crystal  space group  functional  calculated density [g/cm3]  energy relative to the most stable decomposition products [meV per atom]  E_coh [eV atom⁻¹]  D(E_F) [per eV per atom]
NH4Mo6S12·3NH3  #1  r2SCAN+rVV10  3.43  6  4.17  0.16